Simulation summary

With r2SCAN-D4//ωB97X-D3(BJ), we obtain for the gas-phase DEA reaction RhOBr2 + e⁻ → RhOBr + Br⁻ (remark: not checked against measurements) a 0 K thermochemical threshold energy of -0.54 eV.
With ωB97M-V//ωB97X-D3(BJ), we obtain for MnOCl⁻ formation by electron attachment to gas-phase MnOCl2 with loss of a neutral chlorine atom (remark: not checked against measurements; the double hybrid and the other functionals disagree) a 0 K thermochemical threshold energy of 0.10 eV.